Computed values

Interstitial H in alpha-Al2O3 in R-3c (charge 0, spin 1/2, about S6 symmetry, nucleus: O with 4 Al at 1.86 to 1.98 Å and 1 H at 2.03 Å, 2.03 Å from the atom with the most spin, mean of 6 alike) was studied in r2SCAN on HSE06 geometries (remark: this charge is never the stable one), where its C$_{Q}$(¹⁷O) equals 2.16 MHz and its integrated spin magnetization in the atom's Voronoi volume equals 0.052 electrons.
Sn on In's site next to a vacancy of Ga in InGaZnO4 in P2/m (Ga and Zn ordered in rows, charge -1, spin 1/2, on the In site with 6 O at a mean 2.19 Å, about C1 symmetry, nucleus: O with 2 Ga at 1.90 to 1.91 Å and 1 Zn at 1.99 Å, 2.59 Å from the atom with the most spin) was studied in r2SCAN on HSE06 geometries, where its C$_{Q}$(¹⁷O) equals 4.61 MHz and its integrated spin magnetization in the atom's Voronoi volume equals 0.042 electrons.
Within HSE06, N substituting for O in monoclinic HfO$_{2}$ in P2$_{1}$/c (charge +2, spin 1/2, on the O site with 3 Hf at a mean 2.08 Å, about C1 symmetry, nucleus: O with 3 Hf at 2.06 to 2.15 Å, 2.6 Å from the atom with the most spin) (remark: the sign means little, as η is near 1) is found to have a C$_{Q}$(¹⁷O) of 0.81 MHz and an EFG asymmetry (V$_{xx}$ − V$_{yy}$)/V$_{zz}$ of 0.95.
Within r2SCAN on HSE06 geometries, a pair made of As substituting for Si and As substituting for Si in alpha-quartz SiO$_{2}$ in P3$_{2}$21 (charge +1, spin 1/2, about C1 symmetry, nucleus: O with 1 Si at 1.64 Å and 1 As at 1.71 Å, 1.71 Å from the atom with the most spin) (remark: this charge is never the stable one) is found to have a C$_{Q}$(¹⁷O) of -8.04 MHz and an integrated spin magnetization in the atom's Voronoi volume of 0.034 electrons.